Calculated properties

When Li2GeO3 in Cmc21 is calculated with vdW-DF3-opt2, the second-order elastic constant C33 is 134 GPa, the second-order elastic constant C44 is 51.4 GPa and the second-order elastic constant C66 is 36.6 GPa.

We ran r2SCAN on RuO2 in Pa-3 and found that its B_0 is 267 GPa. Experimentally, it has a bulk modulus of 399 GPa (cubic Pa-3).